Simulation summary

monoclinic Ca₄H₃F₅ in Pm, no. 6 / HSE06 hybrid DFT / ΔHf: -2.7 eV per atom
SrPd4In6 in I-42m / PET-OMat-S (machine-learned potential) / ΔHf: -0.5 eV per atom
tetragonal platinum monoboride (PtB) in I4/mmm, no. 139 / DFT-LDA (remark: doubtful: it includes the strain energy of another functional's geometry) / ΔHf: -0.1 eV per atom
Sr2Si2S3O3 in Fmmm / WC (remark: doubtful: it includes the strain energy of another functional's geometry) / ΔHf: -1.7 eV per atom